Calculated properties

When lanthanum zirconium oxide (C2/m, monoclinic) (-1.5% biaxial strain in the (001) plane) is calculated with SevenNet-l3i5 (machine-learned potential), the energy relative to the unstrained structure is 3.795 meV atom⁻¹ and the average in-plane stress (tensile positive) is -2.178 GPa.